## zinc oxide (ZnO), V_Zn defect, charge +1, spin 3/2, about C3v symmetry, nucleus: Zn with 4 O at 1.96 to 1.98 Å, 4.84 Å from the atom with the most spin, mean of 6 alike
r²SCAN on HSE06 geometries results
net spin on the atom (in its Voronoi cell): 0.003 electrons

## As dangling bond (backed by one Al, one Ga and one In) with added OH near the interface of Al2O3 on As-terminated In0.5Ga0.5As(001), depth 0.8 Å in In0.5Ga0.5As from interface 2, between its lower As-terminated (001) face and Al2O3
DFT-HSE06 results
remark: one site in one model; the defect moves or rebonds away from this site; the site was built around H, so may be tight; a lower structure may be missing; the passivant also bonds to other atoms; a nearby site is lower; a lower state of another sort isn't counted; not checked against measurements
binding energy (positive if bound) relative to a free OH radical (Fermi level at the VBM of In0.5Ga0.5As): 2.68 eV

## TiN(111) with a mixed O/OH termination (O:OH = 2:1) filling all sites of the next N layer, C atom (bonded to 2 C and O) of intact adsorbed hexafluoroacetylacetone (enol), adsorbate coverage of 1.08 per nm²
r²SCAN+rVV10 results
remark: an idealized termination; a bond of the surface opens
shortest bond length C-C: 1.34 Å
longest bond length C-C: 1.50 Å
bond length C-O: 1.36 Å
height above the adsorbate-free surface's top heavy atom: 2.9 Å

## an adlayer of CH3 on Si-terminated ZrSi2(021) (axes c < a < b), 0.92 nm² cell
rev-vdW-DF2 results
remark: not checked against measurements; the surface itself rearranges
mean adsorption energy per adsorbate (negative if bound) (8.7 per nm²): -2.17 eV

## InGaZnO4 with an amorphous structure, O atom (bonded to 2 In, 1 Ga and 1 Zn; 3.34 Å from the defect) at an O vacancy holding one H (charge +1; as H on metal; the missing O was bonded to 1 In, 1 Ga and 1 Zn; nearest metals Ga at 2.0 Å, In at 2.3 Å, Zn at 2.5 Å, Ga at 2.8 Å and Ga at 3.2 Å)
DFT-r2SCAN results
remark: such values missed their lab check; a learned potential made the glass
quadrupole coupling C_Q of ¹⁷O: -2.13 MHz
field-gradient asymmetry η: 0.70

## Al2O3, recoiling Al atom, corundum structure, bonded to 6 O, 190-atom cell at 0 K, kicked along [1 -0.1 -0.9 0.02], 42° from pointing at a bonded neighbour, on a line that passes 0.5 Å from the Al atom 2.8 Å ahead, one trajectory after a recoil of 88.7 eV
PBEsol on r²SCAN geometries results
remark: not checked against measurements
potential energy over the perfect crystal's (at the trajectory's highest frame): 57.83 eV

## gas-phase reaction SiCl3(NHEt) → SiHCl3 + HN=CHMe
ωB97M-V//PBE0-D3(BJ) results
remark: not checked against measurements
activation enthalpy at 298 K (one step): 297.2 kJ/mol
Gibbs energy of activation at 298 K and 1 bar (one step): 300 kJ/mol
Gibbs energy of activation at 500 K and 1 bar (one step): 302 kJ/mol
Gibbs energy of activation at 700 K and 1 bar (one step): 305 kJ/mol

## amorphous MgSiO3, reaction Si-O + HF → Si-F + H-O of one molecule with one Si-O bond, at one 1.61 Å bond picked as typical, with the attacked Si bonded to 4 O, and the leaving O to 2 Si and 1 Mg at angles of 126° and 130° to the bond, with the molecule beside it, before it reacts
r²SCAN+rVV10 results
remark: a learned potential made the glass; other bonds change too
Bader charge of the attacked Si: 3.25 e
Bader charge of the leaving O: -1.65 e
Bader charge of the molecule's F: -0.82 e
Bader charge of the transferred H: 0.68 e

## gas-phase dissociation HNEtMe → CH2NHMe + CH3, parent molecule: ethylmethylamine
r²SCAN-D4//ωB97X-D3(BJ) results
remark: not checked against measurements
bond dissociation energy at 0 K: 3.10 eV

## tetragonal polymorph of Hf0.5Zr0.5O2 (P42/nmc) with 12.5% of its cation sites taken by Lu and 12.5% by Nb, zero pressure, one Hf12Zr12Lu4Nb4O64 SQS
DFT-HSE06 results
remark: not checked against measurements
calculated band gap (counting any defect levels): 4.88 eV

## reaction Ni(EtCp)* → Ni(cyclo[C(CHCH3)CHCHCHCH])* + H* on Si-terminated NiSi2(111)
RPBE//rev-vdW-DF2 results
remark: this method puts whole depositions too far uphill; a bond is so stretched that an adsorbate may be little more than its pieces
reaction energy (each species adsorbed separately): 0.06 eV

## In-Ga-Zn oxide (amorphous, 1:1:2 metal atomic ratio), Zn atom (bonded to 4 O at 1.97 to 2.02 Å), melt-quench model no. 5, without defects
r²SCAN with semicore states results
remark: such values missed their lab check; a learned potential made the glass
quadrupole coupling C_Q of ⁶⁷Zn: -10.8 MHz

## SiGe (F-43m) with Sb on 1.56% of the Ge sites (3.7×10²⁰ cm⁻³), ordered alloy, periodic array of neutral dopants, at the undoped r2SCAN lattice, no spin-orbit coupling
HSE06 on r²SCAN geometries results
remark: not checked against measurements
Fermi level above the conduction band edge (undoped host with as many electrons in rigid bands): 0.155 eV
density of states at the Fermi level (undoped host with as many electrons in rigid bands): 3.6e+21 per eV per cm³

## Mn–Cd pair (neutral atoms, isolated), lowest state found, head-on (180° c.m. scattering), c.m. energies
scalar-relativistic MP2 results
remark: not checked against measurements
distance of closest approach (at 1000 eV): 0.607 Å
distance of closest approach (at 3000 eV): 0.4289 Å

## CoAs2 (Pnnm), r2SCAN structure, axes c < a < b
DFT-r2SCAN results
ballistic conductance per area (across the (111) plane): 0.414 ×10¹⁵ S/m²

## substitutional S at a site 2.5 Å below the Cu(110) surface
rev-vdW-DF2 results
height of S above the clean surface's top atoms: -2.66 Å
displacement of S from the lattice site: 0.19 Å
distance from S to the nearest Cu: 2.40 Å
Bader charge of S: -0.63 e
largest displacement of a host atom: 0.10 Å

## gaseous MnCl3⁻, anion of: manganese trichloride
ωB97M-V//ωB97X-D3(BJ) results
ground-state spin multiplicity: 6

## gaseous Mo(CO)2, name: dicarbonylmolybdenum
ωB97M-V//ωB97X-D3(BJ) results
remark: a ground state's spin is unsure
ground-state spin multiplicity: 3

## ruthenium (Ru) (P6_3/mmc), pair of Ti atoms, each substituting for Ru,, 4.19 Å pair in a 96-site cell, parent sites 4.27 Å apart, 3 host atoms common to both first shells
DFT-r2SCAN results
remark: this method missed its lab check on indium's pairs in Cu and Ag
binding energy (positive if they attract): -0.174 eV

## the sublimation 1/2 Zn2(C8H18NO)2(Et)2(s) → ZnC10H23NO(g) (C8H18NO has SMILES CC(CN(C)C)C(C)(C)[O-]), molecular crystal, space group P21/c, 2 formula units per primitive cell
rev-vdW-DF2 results
remark: this method missed its lab check on differences between like compounds; probably too high, as the crystal has no thermal expansion or disorder
sublimation entropy at 298 K and 1 bar: 234 J/(mol K)

## reaction Mo(acac)* + O* → Mo(CH3C(O)CC(CH3)O)* + OH* on Mo(110), acac: acetylacetonate
r²SCAN+rVV10//rev-vdW-DF2 results
remark: the same calculation in rev-vdW-DF2 missed its lab check; the barrier may be far too high, as the path may not begin at the reactant's lowest pose
activation barrier from the separately adsorbed reactants: 1.76 eV

## an isolated pair of neutral Co and La atoms, lowest electronic state found, head-on collision, by centre-of-mass energy
scalar-relativistic LDA results
remark: not checked against measurements
distance of closest approach (at 1000 eV): 0.627 Å
distance of closest approach (at 3000 eV): 0.4512 Å

## gaseous ZrCl2, name: zirconium dichloride
ωB97M-V//ωB97X-D3(BJ) results
remark: not checked against measurements
adiabatic ionization energy: 7.20 eV
vertical electron affinity: 1.40 eV
adiabatic electron affinity: 1.56 eV
anion vertical detachment energy: 1.61 eV

## dissociative (e,2e) reaction of gas-phase CFClBrI leading to neutral CFClBr and the I⁺ ion
r²SCAN-D4//ωB97X-D3(BJ) results
thermochemical threshold energy at 0 K: 12.08 eV

## bare Pt(111) slab, reaction Ru(tmm)(CO)3 → C7H5O3Ru* + H* (by C-H scission; Ru(tmm)(CO)3 = tricarbonyl(trimethylenemethane)ruthenium) at a full inhibitor layer of butanethiol (bound by BuSH → C4H9S* + ½ H2; 5.4 per nm²), less one molecule per cell,, cell footprint 1.67 nm², gas pressure set to 10 Pa
transition-state theory on optB88-vdW//r²SCAN+rVV10 results
remark: not checked against measurements; an unconfirmed saddle; with estimated vibrations
Arrhenius activation energy of the reaction from the adsorbed state (250 °C): 1.29 eV
log10 of the rate constant of the reaction from the adsorbed state in s⁻¹ (250 °C): -0.7
log10 of the reverse rate constant in s⁻¹ (250 °C): 8.9
log10 of the reaction probability per collision (250 °C): -11.6

## *Mo(NH)F5 → *MoF5 + *NH on β-Mo2N(001) (Mo/N-terminated)
optB88-vdW//rev-vdW-DF2 results
remark: the same calculation in rev-vdW-DF2 missed its lab check
activation barrier from the adsorbed reactant: 0.27 eV

## reaction Ir(chd)* + O* → Ir(cyclo[CH2CHCHCHCHCH])* + OH* on Ir(211), chd: 1,3-cyclohexadiene
rev-vdW-DF2 results
remark: this method missed its lab check
activation barrier from the separately adsorbed reactants: 1.44 eV

## dissociation of adsorbed Si2H6 into 2 adsorbed SiH3 on Ru/Si-terminated CsCl-type RuSi(110)
harmonic transition-state theory on optB88-vdW//rev-vdW-DF2 results
remark: the same calculation in rev-vdW-DF2 missed its lab check on barriers; it probably has a faster way to split
log10 of the backward rate constant in s⁻¹ (300 °C, per site at unit coverages): 6.0
log10 of the reaction probability per collision from the gas (300 °C): 0.0

## gaseous AsH2(CF3)
PBE0-D3(BJ) results
dipole moment: 1.89 D
HOMO energy: -8.45 eV
calculated HOMO-LUMO gap: 7.85 eV
zero-point energy: 78.4 kJ/mol
standard entropy at 298 K: 326 J/(mol K)
harmonic wavenumber of the strongest infrared band: 1156 cm-1

## borosilicate glass with four B to 15 Si (modelled as Si30B8O72), one Ar atom, at one cell's bottleneck, in a ring of 8 Si and 8 O atoms, centred 2.04 Å from the nearest atom of the undisturbed glass, closest contact Ar to O 2.73 Å, at the transition state
r²SCAN+rVV10 results
remark: the glass is a bond-switching model
harmonic wavenumber of the guest with the glass held still (highest mode): 230 cm-1
harmonic wavenumber of the guest with the glass held still (2nd highest mode): 130 cm-1

## In-Ga-Zn oxide (amorphous, 10:1:1 metal atomic ratio), O atom (bonded to 3 In; 3.96 Å from the defect) at interstitial H (charge -1; as a hydroxyl; nearest metals In at 2.6 Å, Ga at 2.7 Å, In at 2.7 Å, In at 2.7 Å and In at 2.8 Å)
DFT-r2SCAN results
remark: such values missed their lab check; a learned potential made the glass; it may ionize in a larger cell; metals trap two of the electrons, and in HSE06 such forms are almost never as stable as charge +1
quadrupole coupling C_Q of ¹⁷O: 4.52 MHz
field-gradient asymmetry η: 0.87

## cobalt aluminide (CoAl) (Pm-3m), B_i defect, most stable position, B coordination: 2 Co + 4 Al, B precursor: B2H6, by-product: H2
PBEsol on rescaled r²SCAN geometries results
remark: not checked against measurements; run without spin, though r2SCAN would give the crystal moments
solution energy (without zero-point energy): 3.26 eV
solution energy (with zero-point energy from r2SCAN): 2.97 eV